Calculated properties

r²SCAN+rVV10 predicts that a freestanding (101)-oriented tetragonal HfO2 (P42/nmc) thin film with a thickness of 5 cation layers (both surfaces with 1 × (2 F in place of one O) per 45 Å² cell each, indexed to a 3.6 Å × 3.6 Å × 5.2 Å cell) (remark: not checked against measurements; it may have no barrier to the lower form; only metastable) has a mean cation Bader charge in cation layer 1 (counted from the surface, mean of both faces) of 2.67 e, a mean cation Bader charge in cation layer 2 (counted from the surface, mean of both faces) of 2.67 e and a mean cation Bader charge in cation layer 3 (counted from the surface, mean of both faces) of 2.68 e.
r²SCAN+rVV10 predicts that a vacuum-separated ZrO2 (101) slab containing 8 cation planes and constructed from the non-centrosymmetric orthorhombic structure (space group Pca2_1) (polarization along the c axis, (1×2) surface cell, 1 O²⁻ added to the positive side and 1 removed from the negative side per 74 Å²) (remark: not checked against measurements) has a mean cation Bader charge in cation layer 1 (counted from the polarization's positive face) of 2.57 e, a mean cation Bader charge in cation layer 2 (counted from the polarization's positive face) of 2.66 e, a mean cation Bader charge in cation layer 3 (counted from the polarization's positive face) of 2.68 e, a mean cation Bader charge in cation layer 4 (counted from the polarization's positive face) of 2.68 e, a mean cation Bader charge in cation layer 5 (counted from the polarization's positive face) of 2.68 e and a mean cation Bader charge in cation layer 6 (counted from the polarization's positive face) of 2.68 e.
r²SCAN+rVV10 gives a freestanding (110)-oriented tetragonal Hf0.5Zr0.5O2 (P42/nmc) thin film with a thickness of 2 cation layers ((a, b, c) = (3.6, 3.6, 5.2) Å for indexing, Hf/Zr/Hf/Zr plane sequence, bare slab, symmetry-restricted) (remark: not checked against measurements; keeps its phase only while its symmetry is held) a mean cation Bader charge in cation layer 1 (counted from the surface, mean of both faces) of 2.57 e.